Computed values

KAl3Si3O10(OH)2 (Cc) by DFT-HSE06 -> calculated least direct gap 6.74 eV
Ti₃MoB₄ (No. 38) by the RPA on the bulk modulus (on r²SCAN's orbitals) -> bulk modulus by the RPA 240 GPa
Hf₃Ti₂Ga₃ (No. 193) by DFT-r2SCAN (remark: the magnetic order is undecided) -> largest atomic moment 0.56 μB, magnetisation 0.13 T, size of the spin polarisation at Fermi level 32 %, lead of parallel spins over the best other order 2 meV per magnetic atom
TbCu(SO₄)(OH)₃ (No. 62) by PBEsol+DMFT at 600 K, paramagnetic (remark: 4f moments left out) -> largest instantaneous local moment along one axis by DMFT 0.96 μB, lasting local moment by DMFT 0.90 μB
Sc₂Tc₃Fe (No. 194) by DFT-r2SCAN -> magnetic moment 0.00 μB per atom
trigonal antimony(III) iodide by DFT-HSE06 -> calculated least direct gap 2.61 eV; vs experimental value: band gap = 2.2 eV
Gd₂CdSe₄ (No. 227) by DFT-r2SCAN -> calculated band gap 1.07 eV
Li₄Mo₃O₈ (No. 5) by r²SCAN+U -> formation energy -2.08 eV per atom